DFT results

Measurements on unstrained BaMoO4 (scheelite, I41/a) find an optical gap of 4.5 eV (powder, ball-milled 5 h at 500 rpm, crystallite size 24 nm, UV-Vis absorption).
Q: What does mBJ give for scheelite-type BaMoO4 (+2.4% [100] uniaxial strain, lateral dimensions fixed)?
A: The computed band gap is 4.72 eV.

Task: estimate the r²SCAN result for barium palladium germanide (Ba2PdGe) in No. 38.
Answer: computed band gap 0.00 eV